Formula & Space group & System & Method & Remark & Result & expt. \\
\hline
Al$_{4}$Cd$_{7}$CaAs$_{4}$S$_{8}$ & R3m & - & r²SCAN+rVV10 & - & volume 24.5 Å³ per atom & - \\
Al$_{2}$Mn$_{4}$B$_{4}$O$_{12}$Te & I-42m & transition: Néel & r²SCAN+U fit to orders, Monte Carlo & - & Néel temperature by the fit to orders 16 K & - \\
Mg$_{2}$BaSb$_{2}$ & P-3m1 & - & SCAN & - & formation energy -0.88 eV per atom & - \\
TiSeF$_{8}$ & I-4 & - & r²SCAN+rVV10 & - & net magnetic moment 0.00 μB per atom & - \\
Ti$_{4}$GeN$_{3}$ (20-23) surface & P6$_{3}$/mmc & - & r²SCAN & - & surface energy 1.89 J/m² & - \\
MnBa$_{2}$O$_{4}$ & I4/mmm & - & r²SCAN+U & - & net magnetic moment 0.00 μB per atom & - \\
NbAlInTe$_{5}$ & P2$_{1}$ & - & r²SCAN+rVV10 & the magnetic order is undecided & net magnetic moment 0.12 μB per atom & - \\
MnNbC$_{2}$ & R-3m & - & r²SCAN & the magnetic order is undecided & largest atomic moment 2.45 μB; magnetisation 0.66 T; size of the spin polarisation at Fermi level 28 %; lead of parallel spins over the best other order 4 meV per magnetic atom & - \\
ordered CuI$_{0.5}$Br$_{0.5}$ & I-42d & - & r²SCAN & - & formation energy -0.26 eV per atom & - \\
Hg$_{2}$Cu$_{2}$O$_{5}$ & P4/mmm & - & r²SCAN+rVV10 & - & volume 11.6 Å³ per atom & - \\
BeTaB & P-6m2 & - & r²SCAN & - & net magnetic moment 0.00 μB per atom & - \\
CuSb & P63/mmc & - & r²SCAN+rVV10 & - & density 8.10 g/cm³; cohesive energy 3.43 eV/atom; states at Fermi level 0.439 per eV per atom & - \\
NbIn$_{2}$Zn$_{2}$N$_{5}$ & P1 & - & r²SCAN & - & computed least direct gap 1.09 eV & - \\
Eu$_{2}$CsF$_{7}$ (100) surface & C2/m & - & r²SCAN+rVV10 & - & surface energy 0.52 J/m² & - \\
Cu$_{4}$Bi$_{2}$Te$_{3}$Se$_{2}$ (0001) surface & R-3m & - & r²SCAN & - & surface energy 0.04 J/m² & - \\
NbPdAgO$_{4}$ & Cc & - & r²SCAN & - & volume 12.4 Å³ per atom & - \\
PdNbS$_{3}$ & Pmma & - & r²SCAN+rVV10 & - & density 5.09 g/cm³; energy above competing phases 38 meV/atom; cohesive energy 4.98 eV/atom; states at Fermi level 0.28 per eV per atom & - \\
Ni$_{2}$V$_{3}$Si & Fd-3m & double counting: fixed, bands: pbesol, kelvin: 600 & PBEsol+DMFT at 600 K with a fixed double counting, paramagnetic & - & paramagnet's gap by DMFT 0.0 eV; mass enhancement by DMFT 1.69; electronic heat capacity coefficient γ by DMFT, per formula unit 45.1 mJ/(mol K²); paramagnet's largest lasting local moment along one axis by DMFT 0.76 μB; largest instantaneous local moment along one axis by DMFT 2.06 μB & - \\
Y$_{2}$Si & Amm2 & - & r²SCAN & - & computed band gap 0.00 eV & - \\
NbSnCoO$_{6}$ & Pnc2 & NM calculation & r²SCAN+U+rVV10 & - & volume 10.6 Å³ per atom & - \\
Ti$_{4}$HfMnN$_{5}$ & P4/nmm & - & GGA-PBEsol & the magnetic order is undecided & net magnetic moment 0.02 μB per atom & - \\
Ga$_{2}$PdO$_{5}$ & C2/c & - & r²SCAN & - & density 6.61 g/cm³; energy above competing phases 19 meV/atom; cohesive energy 4.45 eV/atom & - \\
aluminum phosphate (AlPO$_{4}$) & I-4 & - & r²SCAN+rVV10 & - & formation energy -2.84 eV per atom & AlPO4 (phase not stated): formation enthalpy -1733.8 kJ/mol, or -2.9949 eV/atom (single crystal, 298 K) \\
MgZn12Sc11O12 & P-1 & no spin & r²SCAN & - & density 4.94 g/cm³; cohesive energy 4.92 eV/atom; states at Fermi level 0.21 per eV per atom & - \\
Mg$_{2}$Ag$_{2}$SiO$_{5}$ & Cc & - & r²SCAN & - & computed least direct gap 0.65 eV & - \\
Nb$_{2}$SrO$_{5}$ & P2$_{1}$ & - & r²SCAN & - & volume 13.4 Å³ per atom & - \\
orthorhombic gadolinium manganite & - & - & r²SCAN+U & - & largest atomic moment 6.85 μB; magnetisation 0.60 T; lead of parallel spins over the best other order -11 meV per magnetic atom & - \\
LiGdHfO4 & Pnnm & - & r²SCAN & the magnetic order is undecided & largest atomic moment 6.85 μB; magnetisation 0.93 T; lead of parallel spins over the best other order 0.0 meV per magnetic atom & - \\
TcCCl$_{7}$ & P-1 & - & r²SCAN+rVV10 & - & net magnetic moment 0.22 μB per atom & - \\
Rb3AgO(NO3)F & P-6 & - & derived from DFT (r²SCAN) & - & band gap of the r2SCAN run from which G0W0 starts 0.82 eV & - \\
TlKBr$_{4}$ (112) surface & I4$_{1}$/a & - & r²SCAN+rVV10 & - & surface energy 0.18 J/m² & - \\
HfAg$_{3}$Cs$_{2}$F$_{12}$ & C2 & - & HSE06 & - & computed least direct gap 2.73 eV & - \\